| compound | system | theory | remark | result |
|---|---|---|---|---|
| BP (F-43m) with Ge on 3.12% of the P sites (1.3×10²¹ cm⁻³) | periodic array of neutral dopants, at the undoped r2SCAN lattice, no spin-orbit coupling | HSE06 on r2SCAN geometries | not checked against measurements | doped-to-undoped band velocity ratio at the Fermi surface, corrected for supercell band folding 0.98; spectral weight of the unfolded band at the Fermi surface 85 %; Ge character of the band at the Fermi surface 7.4 %; wavefunction weight of the undoped band on the replaced atom at k_F 1.8 % |
| MgZnO2 (Pmc21) with Ta replacing 6.25% of the Mg atoms, i.e. 1.3×10²¹ Ta atoms per cm³ | ordered alloy, periodic array of neutral dopants, at the undoped r2SCAN lattice, site symmetry 1, no spin-orbit coupling | LAK on r2SCAN geometries | not checked against measurements; another form is close in energy, and other methods may prefer it | doped-to-undoped band velocity ratio at the Fermi surface, corrected for supercell band folding 0.79; spectral weight of the unfolded band at the Fermi surface 76 %; Ta character of the band at the Fermi surface 16 %; wavefunction weight of the undoped band on the replaced atom at k_F 0.6 % |